* NaAuC2 (#123): DFT (r2SCAN) rigidity modulus 25.3 GPa, Young's modulus E 65.3 GPa, ν 0.29, ρ_calc 5.60 g/cc, bulk modulus of elasticity 28.0 GPa, universal anisotropy 39
* Sc5TaN6 (#12): DFT (r2SCAN) rigidity modulus 182 GPa, Young's modulus E 435 GPa, ν 0.19, ρ_calc 6.10 g/cc, bulk modulus of elasticity 235 GPa, universal anisotropy 0.00
* Zr3NiAl3Si2 (#189): DFT (r2SCAN) rigidity modulus 77.9 GPa, Young's modulus E 197 GPa, ν 0.26, ρ_calc 5.28 g/cc, bulk modulus of elasticity 139 GPa, universal anisotropy 0.59
* Ti6TaMo2 (C2/m): DFT (r2SCAN) rigidity modulus 57.9 GPa, Young's modulus E 153 GPa, ν 0.32, ρ_calc 7.25 g/cc, bulk modulus of elasticity 142 GPa, universal anisotropy 0.11